Simulation summary

Crystal, Symmetry, System, Theory, Remark, Result
Rh(acac)(CO)2* → Rh(CH3C(O)CHC(CH2)O)(CO)2* + H* on Rh(111) with 3.8 preadsorbed CO per nm², -, "1.57 nm² cell, acac: acetylacetonate", harmonic transition-state theory on optB88-vdW//rev-vdW-DF2, "the same calculation in rev-vdW-DF2 missed its lab check on clean surfaces' barriers; may be too fast, as any rise to the separated fragments isn't counted", "log10 of the forward rate coefficient in s⁻¹ at 200 °C 8.0; log10 of the forward rate coefficient in s⁻¹ at 300 °C 8.8; log10 of the forward rate coefficient in s⁻¹ at 400 °C 9.4; log₁₀ of the reaction probability per gas-surface collision at 300 °C, without blocking by the layer 0.0"
amorphous Ga-Zn oxide (Ga:Zn = 1:1), -, "O atom (neighbours Ga at 1.75 Å (which has 3 O), Zn at 1.89 Å (4 O), Zn at 1.91 Å (4 O); 3.47 Å from the defect) at an O vacancy (charge +2; the missing O was bonded to 2 Ga and 1 Zn; nearest metals Zn at 2.0 Å, Ga at 2.2 Å, Ga at 2.9 Å, Zn at 3.3 Å and Ga at 3.5 Å)", r2SCAN, "not checked against measurements; a learned potential made the glass; without the cell's charged background, about 0.2 eV higher per unit of positive charge; with the core hole its sign may differ", initial-state oxygen 1s core-electron binding energy minus its mean value in the film without defects 0.85 eV; initial-state O 1s core-level binding energy shift relative to the same atom in the defect-free structure 0.93 eV
intermediate of the gas-phase silylation Rh(hfac)(CO)2 + SiH2Cl2 → Rh(SiHCl2)(CO)2 + Hhfac, -, "singlet, whose only reacting bonds are the old Rh-O and the new Rh-Si; Hhfac: hexafluoroacetylacetone (enol), hfac: hexafluoroacetylacetonate", ωB97X-D3(BJ), -, entropy relative to the separated reactants at 298 K and 1 bar -160.1 J/(mol K); Rh–H distance for the extra bond between the two reactants 1.56 Å; Mayer bond order for the additional inter-reactant Rh-H bond 0.88; net Hirshfeld charge on the first reactant moiety 0.15 e
monoclinic zirconia, -, "defect pair of a F-for-O substitution and a Ge-for-Zr substitution, charge 0, spin 1/2, on the O site with 3 Zr at a mean 2.09 Å, about C1 symmetry, nucleus: Ge with 4 O at 1.83 to 2.23 Å, part of the defect and with the most spin", r2SCAN on HSE06 geometries, this charge is never the stable one, ⁷³Ge quadrupolar coupling constant 32.8 MHz; spin-up minus spin-down electron count in the atom's Voronoi cell 0.466 electrons
amorphous oxide with a metal composition of In:Ga:Zn = 1:2:1, -, "O atom (bonded to 1 In, 1 Ga and 1 Zn; 2.89 Å from the defect) at an O vacancy holding one H (charge -1; as H on metal; the missing O was bonded to 2 Ga and 1 Zn; nearest metals Ga at 1.4 Å, Ga at 2.1 Å, Zn at 2.6 Å, Ga at 2.9 Å and Ga at 3.1 Å)", r2SCAN, "such values missed their lab check; a learned potential made the glass; it may ionize in a larger cell; metals trap two of the electrons, and in HSE06 such forms are almost never as stable as charge +1", ¹⁷O quadrupole coupling constant (C_Q) 5.44 MHz; quadrupole asymmetry parameter η 0.10
an As vacancy near the interface of Al2O3 on Ga-terminated GaAs(001), -, "1.7 Å into the GaAs from interface 1, the upper cation-terminated (001) face of GaAs against Al2O3", HSE06, one site in one model; a metastable level; the defect moves or rebonds away from this site; this method missed its lab check, thermodynamic charge transition level ε(-2/-3) referenced to the GaAs valence band maximum 0.60 eV
ZrSi2 (zirconium disilicide), "Cmcm, no. 63", "Cl interstitial migration, at the energy minimum Cl displaces one Si atom and sits on its lattice site", PBEsol on rescaled r2SCAN geometries, not checked against measurements; reaching this path from the most stable site may cost more, migration energy Em within the (010) plane excluding ZPE 1.20 eV; activation energy for migration in the (010) plane including r2SCAN zero-point energy 1.19 eV
bare Al(111) slab, -, "C atom (bonded to 2 F and C, and to Al of the surface; one of 2 alike) of intact adsorbed hexafluorobutadiene, coverage 0.91 × 10¹⁴ cm⁻²", r2SCAN ΔSCF on r2SCAN+rVV10 geometries, "not checked against measurements; at best metastable, as a reacted form is lower", "C 1s binding energy shift with respect to C bound to 2 F and another C in gaseous C4F6 (adsorbate-free surface's work function added) -4.32 eV; C 1s core-level shift in the initial-state approximation (referenced to C bonded to 2 F and C in gas-phase C4F6, with the pre-adsorption work function added) -1.83 eV; screening contribution to the C 1s binding energy shift with respect to C bound to 2 F and C in gaseous C4F6 (adsorbate-free surface work function added) -2.49 eV"
reaction CH3CH2I* → CH3CHI* + H* on Ru(0001) precovered with 1.3 DMPD per nm², -, "1.59 nm² cell, dmpd: 2,4-dimethylpentadienyl", rev-vdW-DF2, "this method missed its lab check on clean surfaces' barriers; only an estimate, as no saddle converged; the clean surface's cell may differ in width; the clean surface's value is doubtful; further bonds break past the saddle", "change in transition-state energy from the clean surface, with both energies relative to the gas 0.92 eV"
amorphous oxide with a metal composition of In:Ga:Zn = 3:2:1, -, "Ga atom (bonded to 4 O at 1.82 to 1.87 Å) (the higher in coupling of 2 such), quenched, defect-free, sample ID 4", r2SCAN, such values missed their lab check; a learned potential made the glass, C_Q(⁷¹Ga) 16.8 MHz; quadrupole asymmetry parameter η 0.42
fragmentation of surface-bound Al(CH3)3 into Al(CH3)2 and CH3 adsorbates on Al-terminated Al3Ta(110) after preadsorption of 15.1 × 10¹⁴ F atoms/cm², -, surface cell area 1.4 nm², rev-vdW-DF2, "this method missed its lab check on clean surfaces' barriers; the layer has a lower arrangement that the search missed; the surface itself rearranges; counts from the reactant's rearranged layer; the top may be too high, as its layer is in a higher form than the reactant's; the search may have missed a lower arrangement of the layer; may include a further rebuilding of the surface; the path may rise further; any barrier to entering the layer is left out; only an estimate, as no saddle converged", transition-state energy referenced to the vapor-phase reactant -0.59 eV
"NO adsorbed on Ge(100)-(2×1), with one OH and one H on each dimer, and every OH on the same side of the row", -, "coverage 0.78 per nm², intact", RPBE-D3//r2SCAN+rVV10, "not checked against measurements; at best metastable, as a reacted form is lower in r2SCAN+rVV10", adsorption energy (negative if bound) -0.19 eV
reaction Al(Me-amd)(C2H5)* → Al(Me-amd)* + C2H5* on Al-terminated NiAl(100), -, "Me-amd: N,N'-dimethylacetamidinate", optB88-vdW//rev-vdW-DF2, "the same calculation in rev-vdW-DF2 missed its lab check; the barrier may be too low, as DFT didn't follow the whole path", activation energy from the adsorbed reactant 1.12 eV
reaction Cu(hfac)(vtms)* → Cu(CF3C(O)CC(CF3)O)(vtms)* + H* on Al-terminated θ-CuAl2(001) precovered with 13.7 H per nm², -, "1.83 nm² cell, hfac: hexafluoroacetylacetonate, vtms: vinyltrimethylsilane, SiC5H12", rev-vdW-DF2, "the barrier may be far too high, as the path may not begin at the reactant's lowest pose; the surface itself rearranges; the layer rearranges into a higher form than its reference, and a lower one may exist; may include a further rebuilding of the surface", "stretched C-H bond length in the TS geometry (bond breaking) 1.60 Å; imaginary frequency of the transition state (magnitude, rigid slab) 1157 cm-1; net charge on the adsorbate at the saddle point (Bader partitioning) -3.18 e; ΔZPE‡ (forward) -0.24 eV"
the aqueous reaction HCl + Ge(GeH3)3(OGeH3) → GeCl(GeH3)3 + GeH3(OH), -, "undissociated molecules at 1 mol/L in pure water, no explicit solvent", ωB97M-V/C-PCM//B3LYP-D4, checked against only a few measurements, Gibbs free energy of reaction at 25 °C -57.9 kJ mol⁻¹
RuAl, Pm-3m, Re on Ru's site, optB86b-vdW on r2SCAN geometries, not checked against measurements, dissolution energy of Re with elemental bulk Re and Ru as reference states 1.22 eV
fluorinated m-HfO2(-111) (18.3 F/nm²), -, "recoil ejection of O from the surface, O bonded to 3 Hf atoms of the slab and 1.84 Å lower than the highest atom, initial velocity along the outward normal, 1.31 nm² supercell, T = 0 K", r2SCAN molecular dynamics, not checked against measurements, "outward kinetic energy of the emitted oxygen atom far from the surface, estimated for a recoil of 11.38 eV 0.37 eV; outward kinetic energy of the emitted oxygen atom far from the surface, estimated for a recoil of 14.16 eV 3.47 eV"
second transition state (TS2) in the mechanism by which HF cleaves the Si–O bond of Si(OH)F2-OSiH3 (a cluster representing SiO2) in water, -, "2 further explicit waters, etchant at 1 mol/L, associative path; at this point: H transfer", ωB97M-V/SMD//B3LYP-D4, -, Si-O WBO (bond to leaving group) 0.46; IAO charge on the central Si atom 2.02 e; IAO partial charge of the leaving oxygen atom -0.90 e
alpha-Al2O3, R-3c, "Ta migration by the interstitial mechanism, path: the lowest for long-range travel along one line, charge +2", r2SCAN, a rival form or path lies close; the supercell may bias an open shell's anisotropy; not checked against measurements, "lowest eigenvalue of the saddle-point elastic dipole tensor relative to the orientation-averaged ground state (positive for lattice expansion) -1.8 eV; intermediate principal value of the saddle-point elastic dipole tensor relative to the orientation-averaged ground state (positive = expansive) 3.7 eV; highest principal value of the activation elastic dipole tensor (saddle point minus orientation-averaged ground state, positive for expansion) 5.9 eV"
elementary step CHCHCH* + * → CHCHC* + H* on Mo5Si3(110) with Si termination, -, -, r2SCAN+rVV10//rev-vdW-DF2, "the same calculation in rev-vdW-DF2 missed its lab check; the barrier may be too low, as DFT didn't follow the whole path; the barrier may be far too high, as the path may not begin at the reactant's lowest pose", activation energy from the adsorbed reactant 1.13 eV
β-phase Si3N4 (0001) surface functionalized with NH2 at 6.0 groups/nm² and NH at 6.0 groups/nm², -, "etch step (*N)2(*NH)Si(CH3) + H2O(g) → (*N)2(*NH)Si(OH) + CH4(g) (H2O replacing CH3), 1.50 nm² surface cell", HSE06-D3(BJ)//r2SCAN+rVV10, -, "calculated band gap of the thin slab before the reaction step, including surface states 4.18 eV; highest occupied level of the slab relative to the vacuum level before reaction -4.92 eV; slab conduction band minimum (CBM) including surface states, relative to vacuum, before reaction -0.74 eV; calculated thin-slab band gap including surface states after the reaction step and removal of any gaseous product 4.39 eV; highest occupied energy level of the slab relative to vacuum after the reaction step and removal of any gaseous product -5.08 eV; E_LUMO of the reacted slab (E_vac = 0, any gas product removed) -0.69 eV"
glassy La2Si2O7, -, "reaction La-O + HBr → La-Br + H-O of one molecule with one La-O bond, at one 2.4 Å bond chosen for a low-lying TS, where the attacked La has 9 O neighbors and the leaving O has 1 Si and 2 La, at 103° and 134° to the bond", r2SCAN+rVV10, this method missed its lab check on reaction energies; a learned potential made the glass; other bonds change too; the search is unsure in glasses with a metal; the molecule falls apart with no barrier; the attacked bond doesn't fully break, G(products) − G(reactants) at 25 °C with each gas at 1 bar -0.98 eV; G(products) − G(reactants) at 400 °C with each gas at 1 bar -0.39 eV; G(products) − G(reactants) at 900 °C with each gas at 1 bar 0.37 eV
amorphous oxide with a metal composition of In:Ga:Zn = 3:1:1, -, "O atom (bonded to 3 In and 1 Ga; 2.56 Å from the defect) at interstitial H (charge -1; as a hydroxyl; nearest metals In at 2.6 Å, Zn at 2.8 Å, In at 2.8 Å, In at 2.9 Å and In at 3.0 Å)", LAK on r2SCAN geometries, "such values missed their lab check; a learned potential made the glass; it may ionize in a larger cell; metals trap two of the electrons, and in HSE06 such forms are almost never as stable as charge +1; includes a lasting rearrangement of the glass; the sign means little, as η is near 1", ¹⁷O quadrupole coupling constant (C_Q) -1.37 MHz
β-Ga2O3, C2/m, "vanadium (V, which isn't a vacancy) on Ga's site, on the Ga site with 4 O neighbours at a mean 1.84 Å, net spin 0 μB at charge +2 and 1 μB at charge +1, in a metastable form at charge +1", HSE06, -, transition level ε(2+/1+) measured from the VBM 1.93 eV; transition level ε(2+/1+) measured down from the CBM 2.28 eV
4H-silicon carbide, -, "defect pair of a Sc-for-Si substitution and interstitial C, 4H, q = -1, Si site with 4 C at 1.88–1.89 Å and C site with 4 Si at 1.89 Å", r2SCAN, -, Bader charge of one C atom 2.9 Å from the defect center -2.68 e; C Bader charge averaged over 2 atoms located 3.2 Å from the center of the defect -2.71 e; Si Bader charge averaged over 2 atoms located 3.5 Å from the center of the defect 2.75 e; Si Bader charge averaged over 2 atoms located 3.6 Å from the center of the defect 2.73 e; Bader charge of one C atom 3.7 Å from the defect center -2.70 e; Bader charge of one Si atom 3.9 Å from the defect center 2.73 e
amorphous Ga-Zn-O with Ga:Zn = 2:1, -, "O atom (bonded to 2 Ga and 2 Zn; 2.12 Å from the defect) at interstitial H (charge +1; as a hydroxyl; nearest metals Zn at 2.4 Å, Ga at 2.4 Å, Ga at 2.5 Å, Zn at 2.6 Å and Ga at 2.7 Å)", r2SCAN, "not checked against measurements; a learned potential made the glass; without the cell's charged background, about 0.2 eV higher per unit of positive charge; with the core hole its sign may differ", initial-state oxygen 1s core-electron binding energy minus its mean value in the film without defects -0.18 eV; initial-state O 1s core-level binding energy shift relative to the same atom in the defect-free structure 0.08 eV
SiHI2 at Si-terminated MoSi2(112) (tetragonal polymorph) precovered by 4.0 N(CH3)2 per nm², -, surface cell area 1.24 nm², RPBE//rev-vdW-DF2, the same calculation in rev-vdW-DF2 missed its lab check on clean surfaces; the surface itself rearranges; an adsorbed state may be short-lived, adsorption energy relative to that on the clean surface (positive = destabilized) 2.18 eV
gaseous Fe(CO)4(PF3), -, name: tetracarbonyl(trifluorophosphine)iron, PBE0-D3(BJ)//ωB97X-D3(BJ), not checked against measurements; the double hybrid and the other functionals disagree; the ion is at best metastable, electron affinity (adiabatic) 0.96 eV; vertical detachment energy of the anion 2.32 eV
interstitial Rh in amorphous Al3O3N, -, midgap Fermi level, r2SCAN+rVV10 on r2SCAN geometries, not checked against measurements; a learned potential made the glass, thermodynamically stable charge state 1 e
the reaction H2O2* → OOH* + H* on Mo(110) precovered with 2.3 (EtCp) per nm², -, 1.75 nm² cell, rev-vdW-DF2, "this method missed its lab check on clean surfaces' barriers; any barrier to entering the layer is left out; only an estimate, as no saddle converged; the top lies below the separated reactants or products", transition-state energy referenced to the vapor-phase reactant -0.59 eV
NiCl2(10-14), -, "ligand transfer Cl* + Sn(acac)2 → acac* + SnCl(acac), which hands acac to a top Ni atom (originally bonded to 5 Cl), 1.44 nm² cell", rev-vdW-DF2//r2SCAN+rVV10, not checked against measurements; crowded by its periodic images, "adsorption energy of the reactant in the initial state, negative when bound -1.34 eV"
amorphous InGaZnO4 with 6.9 OH per nm², -, "band of the O-H stretch of OH bonded to Ga (one mode per cell) at the reacting site after the step O-HfCl3* + H2O → O-HfCl2(OH)* + HCl (earlier: HfCl4 binds at O-H and loses Cl as HCl), 1.2 nm² cell", PBEsol, "one small patch, and a learned potential made the glass; other bonds also changed, which the equation doesn't show; the product may have lower forms", bond length averaged over the stretching bonds 0.971 Å